With rev-vdW-DF2, we obtain for the reaction HfH(cyclo[CCHCHCHCH])(NH)* → HfH(cyclo[CCHCHCHCH])* + NH* on Hf/N-terminated HfN(100) a TS Hf···N distance (bond cleavage) of 3.29 angstrom, a magnitude of the TS imaginary frequency with the slab atoms held fixed of 10 1/cm, a q_Bader(ads) at the TS of -1.42 e and a ZPE correction to the forward barrier of -0.02 eV.